Computed values

formula & space group & functional & remark & result & experiment \\
\hline
ZnPbP2 & P-4m2 & PET-MAD-S 1.6 (machine-learned potential) & - & shear modulus (VRH average) 32.01 GPa; E_Hill 82.36 GPa; elastic constant C11 115.2 GPa; elastic constant C12 29.48 GPa; elastic constant C13 49.92 GPa; elastic constant C33 89.65 GPa & - \\
MgTi2Pd3 & P4/mmm & PET-OMat-S (machine-learned potential) & - & shear modulus (VRH average) 41.63 GPa; E_Hill 112.0 GPa; elastic constant C11 152.6 GPa; elastic constant C12 99.12 GPa; elastic constant C13 104.1 GPa; elastic constant C33 169.6 GPa & - \\
Al2SSe2 & I41md & PET-OMAD-S+D3(BJ) (machine-learned potential) & - & shear modulus (VRH average) 17.36 GPa; E_Hill 43.57 GPa; structural energy difference relative to the Imm2 form 56.26 meV atom⁻¹; Poisson's ratio νH in the Hill approximation 0.255; polycrystalline longitudinal sound velocity 4.070 km s⁻¹; isotropic aggregate VS 2.336 km s⁻¹ & - \\
Nb3MoW2Ru3Ni3 & P-1 & SevenNet-l3i5 (machine-learned potential) & doubtful: it relaxed to a cell whose proportions differ from the given one's by over 8% & shear modulus (VRH average) 32.08 GPa; E_Hill 91.65 GPa; maximum phonon frequency at Γ (simulation cell) 222.0 cm⁻¹; ΔE_mix vs. Pmmm NbMoRuNi and Pmmm NbWRuNi -14.17 meV atom⁻¹; Poisson's ratio νH in the Hill approximation 0.428; polycrystalline longitudinal sound velocity 4.739 km s⁻¹ & - \\
Ge4S6SeTe & R3m & PET-OMat-S (machine-learned potential) & - & shear modulus (VRH average) 23.29 GPa; E_Hill 60.00 GPa; elastic constant C11 77.59 GPa; elastic constant C12 29.05 GPa; elastic constant C13 28.53 GPa; elastic constant C33 99.83 GPa & - \\
W2IrCo & P4/mmm & PET-OMat-S (machine-learned potential) & - & shear modulus (VRH average) 138.7 GPa; E_Hill 360.1 GPa; elastic constant C11 570.9 GPa; elastic constant C12 108.9 GPa; elastic constant C13 217.5 GPa; elastic constant C33 444.6 GPa & - \\
VNbAs2P2 & Cm & DFT (r2SCAN) & - & shear modulus (VRH average) 105.7 GPa; E_Hill 254.5 GPa; Poisson's ratio νH in the Hill approximation 0.204; polycrystalline longitudinal sound velocity 6.804 km s⁻¹; isotropic aggregate VS 4.151 km s⁻¹; θD^el 541.2 K & - \\
lonsdaleite (carbon) & - & DFT (PBEsol) & - & shear modulus (VRH average) 533.0 GPa; E_Hill 1147 GPa; elastic constant C11 1217 GPa; elastic constant C12 108.3 GPa; elastic constant C13 18.07 GPa; elastic constant C33 1339 GPa & C (diamond, Fd-3m): shear modulus 535.7 GPa, Young's modulus 1000 GPa (type IIa) \\
BaSrCa2Zn & P4/mmm & PET-OMat-S (machine-learned potential) & - & shear modulus (VRH average) 7.83 GPa; E_Hill 20.27 GPa; elastic constant C11 29.02 GPa; elastic constant C12 10.01 GPa; elastic constant C13 10.62 GPa; elastic constant C33 26.85 GPa & - \\
Cd2AsI & I-42d & DFT (PBEsol) & - & shear modulus (VRH average) 10.31 GPa; E_Hill 28.04 GPa; elastic constant C11 39.76 GPa; elastic constant C12 29.21 GPa; elastic constant C13 29.33 GPa; elastic constant C33 47.34 GPa & - \\
Cs4TlI4Cl & I4 & DFT (PBEsol) & - & shear modulus (VRH average) 4.63 GPa; E_Hill 12.16 GPa; elastic constant C11 24.62 GPa; elastic constant C12 7.06 GPa; elastic constant C13 2.84 GPa; elastic constant C33 23.35 GPa & - \\
Ga3AlN3P & R3m & MACE-MPA-0 (machine-learned potential) & - & shear modulus (VRH average) 59.66 GPa; E_Hill 151.5 GPa; elastic constant C11 200.7 GPa; elastic constant C12 68.49 GPa; elastic constant C13 57.62 GPa; elastic constant C33 216.9 GPa & - \\